First-principles data

At the HSE level, tetragonal GaRh2CaSi (100) (space group #107) (6.2 Å thick layer) shows a calculated energy band gap of 0.00 eV.
At the HSE level, the (101) surface of MoRh3Zn2 (space group P4/mmm) (5.4 Å film) shows a calculated energy band gap of 0.00 eV.
At the HSE level, trigonal Zn2HgSe2Te (11-20) (space group #156) (4.2 Å thick layer) shows a calculated energy band gap of 2.69 eV.
At the HSEsol level, orthorhombic Sn2BaO3 (space group #63) shows a calculated energy band gap of 1.29 eV.